## Ga₅PAs₄ [Cm], Se dopant on an As site (site 1 of 4), 1 out of 20
r2SCAN+D3(BJ)-ATM results
remark: doubtful
ΔE_sub: 0.6 eV

## ZrTiO4 [C2/m], Nb substituting for Ti, 1 in 6
SevenNet-0 (machine-learned potential) results
ΔE_sub: 1.3 eV

## ZnSiAs₂ (zinc silicon arsenide) [R3m], Ag dopant on a Zn site, 1 out of 7
r²SCAN results
remark: doubtful: it includes the strain energy of another functional's geometry
ΔE_sub: 1.5 eV

## 2H-molybdenum diselenide, Cr dopant on a Mo site, 1 out of 8
rev-vdW-DF2 results
remark: doubtful
ΔE_sub: 0.8 eV

## Hg₃CdSe₄ [P4̄2m], Ga dopant on a Hg site (site 2 of 2), doped at 1 in 12, biaxially strained by -0.5% in the (001) plane
PET-OMAD-S (machine-learned potential) results
ΔE_sub: -0.8 eV

## BaLi₄Se₂I₂ [P4/mmm], Bi dopant on a Se site, 1 out of 8
PBE+D4 results
remark: doubtful: it includes the strain energy of another functional's geometry
ΔE_sub: 3.4 eV

## MoTiN [C2/c], S dopant on a N site, 1 out of 10
r²SCAN results
remark: doubtful: it includes the strain energy of another functional's geometry
ΔE_sub: 2.1 eV

## CoCuGa3 [P3m1], Zn substituting for Co, 1 in 6
PET-OMat-S (machine-learned potential) results
ΔE_sub: 1.1 eV